First-principles data

formula & space group & functional & result \\
\hline
V$_{11}$Co & No. 71 & DFT (r2SCAN) & V/N 12.9 Å³/atom \\
Ni$_2$RuRh$_2$ & No. 164 & DFT (r2SCAN) & 3d orbital population per Ni atom (occupied states) 8.8; band center ε_3d − E$_F$ of occupied Ni states -2.13 eV; 4d orbital population per Ru atom (occupied states) 7.1; band center ε_4d − E$_F$ of occupied Ru states -3.31 eV; 4d orbital population per Rh atom (occupied states) 8.2; band center ε_4d − E$_F$ of occupied Rh states -3.27 eV \\
Ir4ZnAl3 & Pmmm & DFT (r2SCAN) & 5d orbital population per Ir atom (occupied states) 8.3; band center ε_5d − E$_F$ of occupied Ir states -3.36 eV; 3d orbital population per Zn atom (occupied states) 10; band center ε_3d − E$_F$ of occupied Zn states -7.30 eV; 3p orbital population per Al atom (occupied states) 2.2; band center ε_3p − E$_F$ of occupied Al states -5.07 eV \\
C$_{21}$H$_{15}$ClO$_2$S & No. 2 & r2SCAN+rVV10 & energy separation ΔE to the next valence band 0.13 eV \\
Rb$_2$CuV$_2$O$_4$(PO$_4$)$_2$ & No. 14 & DFT (r2SCAN) & compression modulus 41 GPa \\
Cs$_2$SbHCl$_6$ & No. 8 & r2SCAN+rVV10 & conduction-band density-of-states effective mass 2.7 m0; electron effective density of states (Nc) at 300 K 1.1e+20 cm⁻³; gap to the next-higher conduction band 0.36 eV; valence-band hole effective mass 1.6 m0; density-of-states mass m$_d$* for holes 3.1 m0; VB effective density of states at 300 K 1.3e+20 cm⁻³ \\
Sr$_2$Pd$_6$SiB & No. 166 & DFT (r2SCAN) & L* value 78; CIELAB red-green coordinate a* -4; color parameter b* 6; colour coordinate C* (CIELAB) 7 \\
Sc$_8$GeTe$_4$Se$_3$ & No. 166 & DFT (r2SCAN) & real dielectric function ε$_1$(633 nm) 3.0; imaginary part of the relative permittivity at 633 nm 7.6 \\
Sr$_2$PtCu$_3$As$_4$ & No. 115 & DFT (r2SCAN) & V$_{zz}$ at the Sr nucleus 0.88 ×10²¹ V/m²; (V$_{xx}$ − V$_{yy}$)/V$_{zz}$ at the Sr site 0.06; unsigned quadrupole coupling constant (QCC) of Sr 6.50 MHz; position of the highest-frequency peak in the strontium NQR spectrum 1.08 MHz \\
Zr4W2Al3C3 & C2/c & DFT (r2SCAN) & NN W–C separation 2.12 Å; NN Zr–C separation 2.28 Å; shortest Al–Al distance 2.70 Å \\
Rb$_3$TbEr$_2$S$_6$ & No. 12 & r2SCAN+rVV10 & energy separation ΔE to the next valence band 0.00 eV \\
Sr3LaV2O8 & Amm2 & r2SCAN+U & 5d orbital population per La atom (occupied states) 1.2; barycentre of the filled part of the La 5d band referenced to the valence band edge E$_v$ -3.98 eV; 4f orbital population per La atom (occupied states) 0.2; barycentre of the filled part of the La 4f band referenced to the valence band edge E$_v$ -3.12 eV; 3d orbital population per V atom (occupied states) 3.1; barycentre of the filled part of the V 3d band referenced to the valence band edge E$_v$ -3.28 eV \\